crystal & space group & method & mean atomic volume [Å³/atom] \\
\hline
CdBe4Te5 & I-4m2 & PET-OMat-S (machine-learned potential) & 25 \\